[r2SCAN+rVV10] Ag3ScO3 (space group P2_1/m): formation energy = -1.47 eV per atom
[a learned potential] LiFe2Pd3Al6 (space group P-3m1), pair: Fe Li: cost of the cheapest exchange of two atoms by a learned potential, in cells that it relaxed and DFT didn't = 0.02 eV, height of the lowest other order in the smallest cells, or in any if it lies clearly below the crystal, by a learned potential, in cells that it relaxed and DFT didn't = -4 meV per atom